Crystal  Space group  Case  Method  Remark  Result
zinc-blende CdS  F-43m  -0.5% uniaxial strain along [001]  PET-OMat-S (machine-learned potential)  -  strain energy 0.043 meV atom⁻¹; uniaxial stress (tension positive) -0.127 GPa
Y4Ti4Pb3Ge  I4mm, No. 107  -  LDA  -  net spin moment 0.0 μB per atom
tetragonal silicon(IV) sulfide  -  +1.12% [110]/[001] shear strain  PBEsol  -  minimum optical phonon frequency ω_min at the Γ point (imaginary modes negative) 114.5 cm⁻¹; mean electronic dielectric constant ε∞ 5.510; n∞ (orientational average) 2.347
SnGe4Se4Te  R3m, No. 160  +0.75% isotropic strain within the (0001) plane  SevenNet-l3i5 (machine-learned potential)  -  strain energy 0.547 meV atom⁻¹; mean biaxial stress (tension positive) 0.458 GPa
Cs2KAsF6  Fm-3m, No. 225  -  HSE06  -  density 4.064 g/cm3; ⟨dNN⟩ 2.360 Å; unit-cell parameter a 9.311 Å; ⟨d⟩ from the K site to its 6 NNs 2.598 Å
Cr2WNi9  P-3m1  -  MACE-MPA-0 (machine-learned potential)  -  E_f 0.0 eV atom⁻¹
ZrRh3  R-3m, No. 166  -  r2SCAN  -  density of states within about 0.4 eV of the Fermi energy 0.834 states/eV per atom; highest Γ-point phonon frequency of the simulation cell 224.6 cm⁻¹
NiGaO3  P63/mmc, No. 194  -  r2SCAN  -  minimum optical phonon frequency ω_min at the Γ point (imaginary modes negative) 79.87 cm⁻¹
CaZnAl  Imma, No. 74  -  PBEsol  -  room-temperature resistivity 15 micro-ohm cm
D019 Ni3Sn  -  -  LDA  -  density of states within about 0.2 eV of the Fermi energy 0.574 states/eV per atom; ΔE (vs. Pm-3m phase) -9.83 meV atom⁻¹
CuAlGaS3Br  Cm, No. 8  +1.5% [001]/[010] shear strain  r2SCAN  -  strain energy 0.424 meV atom⁻¹; τ 0.422 GPa
CoPt2NiSi2  R3m, No. 160  -  r2SCAN  without LO-TO splitting  top zone-centre optical mode 394 cm⁻¹